Q: What does DD-r²SCANH give for ordered Mg<sub>0.375</sub>Zn<sub>0.625</sub>S [P3m1]?
A: The computed width of the largest electronic gap close to E<sub>F</sub> is 4.283 eV and the computed energy separation between the highest filled and lowest empty states is 4.283 eV.

Q: What does r²SCAN+rVV10 give for a (11-20) slab of BaCoF<sub>6</sub> [R-3m] (10.9 Å thin film)?
A: The net spin moment is 0.6 μ_B/atom.

Q: What does r2SCAN give for ScNiP [Pnma]?
A: The DOS within ~0.4 eV of E<sub>F</sub> is 0.228 states/eV per atom.

Q: What does vdW-DF3-opt1 give for the neutral C interstitial (C<sub>i</sub>) in Au<sub>6</sub>Cu [P4/mmm] (supercell of 28 atoms)?
A: The DOS within ~0.4 eV of E<sub>F</sub> is 0.297 states/eV per atom.

Q: What does r²SCAN+rVV10 give for a (11-20) slab of CaMg<sub>2</sub>AsSb [P3m1] (11.2 Å thin film)?
A: The CBM depth below vacuum is 3.2 eV.

Task: estimate the PBEsol result for a neutral Cu monovacancy (V<sub>Cu</sub>) in Pt<sub>2</sub>CuAl [I4/mmm] (supercell of 32 atoms).
Answer: DOS within ~0.4 eV of E<sub>F</sub> 0.279 states/eV per atom

Task: estimate the PBEsol+DMFT result for a (110) slab of MnFe<sub>3</sub>CoNi [P4mm] (3.5 Å thin film).
Answer: long-time d-shell moment in the paramagnet (maximum over sites) 3.785 μ_B and largest unscreened (instantaneous) d-shell local moment 3.891 μ_B

Task: estimate the BEEF-vdW result for a neutral Zn monovacancy (V<sub>Zn</sub>) in Ta<sub>4</sub>Ir<sub>5</sub>Zn [P4/mmm] (supercell of 40 atoms).
Answer: DOS within ~0.4 eV of E<sub>F</sub> 0.767 states/eV per atom

Task: estimate the PBEsol result for CaLaRu<sub>2</sub>Sn<sub>2</sub> [P4mm].
Answer: DOS within ~0.4 eV of E<sub>F</sub> 0.600 states/eV per atom

Task: estimate the PBEsol+D4 result for a (001) film of Ca2CdO3 (about 10 Å thick ({110} on the underlying cubic axes), with Mg for the outermost Ca).
Answer: ionisation energy 4.5 eV

Task: estimate the rVV10 result for a neutral Sn monovacancy (V<sub>Sn</sub>) in ordered Sn<sub>0.25</sub>Ge<sub>0.75</sub>Te [Pm] (32-atom simulation cell, with respect to the elemental phases).
Answer: formation energy 1.3 eV

Task: estimate the rVV10 result for ordered Hf<sub>0.75</sub>Ti<sub>0.25</sub>S<sub>1.25</sub>Se<sub>0.75</sub> [Cm].
Answer: E<sub>f</sub> -1.5 eV per atom